First-principles data

clean α-Al2O3(1-102) surface, etch step *AlCl2 + HCl(g) → *AlCl2-Cl + H (on 1 Cl) (HCl splitting its H-Cl bond; once the site has reacted with 2 HCl), 1.22 nm² cell
functional: r2SCAN+rVV10
remark: charges from the smooth valence density
net charge of the gas-derived atoms at the transition state from Bader analysis: -0.14 e

CH3C(O)CHC(CH2)O* → CH3C(O)CHCCH2* + O* on Si-terminated IrSi(011) (b < a < c) with 15.3 Si nm⁻² preadsorbed, 1.57 nm² cell
functional: optB88-vdW//rev-vdW-DF2
remark: the same calculation in rev-vdW-DF2 missed its lab check on clean surfaces' barriers; the surface itself rearranges; an adsorbed state may be short-lived; the barrier may be too high, as the path starts above the reactants' lowest state; the layer is metastable
activation energy (Ea) relative to the adsorbed reactant state: 1.08 eV

aqueous-phase scission by H2F3⁻ of the Si–O linkage in the Si(OH)3–OB(OH)3⁻ cluster representing borosilicate glass, 3 further explicit waters, etchant at 1 mol/L, associative path
functional: ωB97M-V/SMD//B3LYP-D4
remark: this method missed its lab check; continuum solvation is poor at so high a charge
free energy of activation ΔG_act (25 °C, max. rise from reactants or any prior minimum): 42.6 kJ mol⁻¹
base-10 logarithm of the per-bond Eyring rate in s⁻¹ at 25 °C and an etchant concentration of 1 mol L⁻¹: 5.3
log_10 of the second-order transition-state theory rate constant per bond in M⁻¹ s⁻¹ (25 °C, dilute limit): 6.0

amorphous In-Ga-Zn oxide (In:Ga:Zn = 2:1:2), O atom (bonded to 2 In and 2 Zn at 1.93 to 2.25 Å), defect-free, quenched sample 6
functional: r2SCAN with semicore states
remark: such values missed their lab check; a learned potential made the glass
¹⁷O quadrupole coupling constant (C_Q): 2.06 MHz

4H-carborundum, defect pair of scandium replacing silicon and oxygen replacing carbon, on the hexagonal site of C and the quasi-cubic site of Si, net spin 1 μB at charge 0 and 0 μB at charge -1
functional: r²SCAN
remark: this method missed its lab check
transition level ε(0/1-) measured from the VBM: 2.28 eV
transition level ε(0/1-) measured down from the CBM: 0.33 eV

monoclinic HfO2 [P21/c], Ag on Hf's site, charge +2, spin 1/2, about C1 symmetry
functional: HSE
net spin magnetization summed over all Ag sites: 0.00 electrons
net spin magnetization summed over all Hf sites: -0.03 electrons
net spin magnetization summed over all O sites: 1.03 electrons

HI(ads) → H(ads) + I(ads) on Al/Rh-terminated RhAl(110) with a preadsorbed I coverage of 4.9 nm⁻², 1.01 nm² cell
functional: optB88-vdW//rev-vdW-DF2
remark: the same calculation in rev-vdW-DF2 missed its lab check on clean surfaces' barriers; a lower path, on which other bonds change too, may exist; it binds differently on the clean surface; the clean surface's value is doubtful
change in transition-state energy from the clean surface, with both energies relative to the gas: 0.67 eV

bixbyite In2O3 [Ia-3], W on In's site next to a vacancy of In, charge +1, spin 1/2, on the In site with 6 O at a mean 2.18 Å and the In site with 6 O at a mean 2.19 Å, about C1 symmetry, nucleus: In with 6 O at 2.11 to 2.22 Å, 2.16 Å from the atom with the most spin
functional: r2SCAN on HSE06 geometries
remark: this charge is never the stable one; the isotropic part lacks core polarization
isotropic part of the ¹¹⁵In hyperfine interaction: -132 MHz
axial component of the ¹¹⁵In hyperfine tensor, (A∥ − a_iso)/2: -2.13 MHz